Calculated properties

Calculations on antifluorite dirubidium sulfide [Fm-3m, cubic] (+2.4% biaxial strain in the (110) plane) with PET-OMat-S (machine-learned potential) yield a ΔE vs. the undeformed cell of 3.878 meV per atom and a mean in-plane normal stress in the tension-positive convention of 0.616 GPa. With DFT-PBEsol, we obtain for B1 lithium chloride (+3.6% biaxial strain in the (001) plane, other dimensions held) a conduction-band effective mass of 0.46 m_0. Calculations on L12 YPt<sub>3</sub> (+2% biaxial strain in the (001) plane) with PET-OMAD-S (machine-learned potential) yield a minimum optical phonon frequency ω<sub>min</sub> at the Γ point (imaginary modes negative) of 107.2 cm-1. Calculations on rocksalt titanium(IV) carbide (+1.12% shear strain between [110] and [001]) with MEAM (force field) (remark: without LO-TO splitting) yield a highest-frequency Γ mode without LO–TO splitting of 696 cm-1.